Crystal, Theory, Length of the reacting Rh–Cl bond in the first reactant [Å], Mayer bond index for the Rh-Cl bond that reacts in the first reactant, Hirshfeld stockholder charge of the first reactant's rhodium atom [e], r(B-H) for the reacting bond of reactant 2 [Å], Mayer bond order of the second reactant's reacting boron–hydrogen bond, net atomic charge of B in the second reactant from Hirshfeld analysis [e]
metathesis reaction RhCl(CO)2 + BH3 → RhH(CO)2 + BH2Cl in the gas phase, ωB97X-D3(BJ), 2.24, 0.84, 0.27, 1.20, 0.98, 0.18